At the PBEsol level, InGaAlVAs4 (space group Pm) shows a lowest optical phonon at the zone centre (negative if imaginary) of 38.91 cm⁻¹.
At the r2SCAN level, Zr2Al (space group I4/mcm) (+4.5% uniaxial strain along [100], other dimensions held) shows a lowest optical phonon at the zone centre (negative if imaginary) of 85.45 cm⁻¹.
At the PBEsol level, ordered Si0.1Ge0.9 (space group R3m) shows a lowest optical phonon at the zone centre (negative if imaginary) of 45.51 cm⁻¹.
At the HSE06+D3(BJ) level, Ta2Se (space group P4/nmm) (+2.4% [100] uniaxial strain) shows a lowest optical phonon at the zone centre (negative if imaginary) of 59.66 cm⁻¹.